Simulation summary

Within LDA on PBEsol geometries, randomly placed Ni atoms on Al sites in Ni3Al (Pm-3m) (5.8 per 100 lattice sites, or 23% of the Al sites, begun with parallel moments) (remark: any ferromagnetism of this host is weak, and may not be real) is found to have a mean absolute value of the on-site magnetic moments mi of 0.22 μB and a maximum magnitude of the on-site magnetic moment of 0.51 μB.